Computed values

missing O atom near the interface of amorphous HfO₂ with amorphous SiO₂, z = 0.8 Å into amorphous SiO₂, with z = 0 at interface 1 by HISS (remark: one site in one model; a nearby site is lower; a lower state of another sort isn't counted; includes a wider rearrangement of the stack; an unsure charge correction; the same calculation in HSE06 missed its lab check) → ε(0/-2) − E_VBM, a-HfO₂ 6.14 eV